Simulation summary

BaO2Rb2 (space group #12), Cl substituting for O (Cl(O)), sublattice concentration 1/14
functional: vdW-DF-cx
remark: doubtful
net μ_spin per cell: 0.000 μB
largest local magnetic moment (spin contribution): 0.000 μB

Br6MnNa2Pb (space group #146), S substituting for Br (S(Br)) (site 1 of 2), sublattice concentration 1/18
functional: DFT (LDA)
net μ_spin per cell: 14 μB
largest local magnetic moment (spin contribution): 4.764 μB

Cl6LiRb2Ti (space group #164), neutral interstitial Rb (Rb(i)), calculated in a cell of 30 atoms
functional: DFT (LDA)
net μ_spin per cell: 4 μB
largest local magnetic moment (spin contribution): 1.148 μB

LiAgAl2Se4 (space group I-42m), neutral Al vacancy, 40-atom cell
functional: AM05
remark: doubtful: the moment doesn't fit the electron count, so bands are partly filled on this k-mesh
net μ_spin per cell: 2.473 μB
largest local magnetic moment (spin contribution): 0.185 μB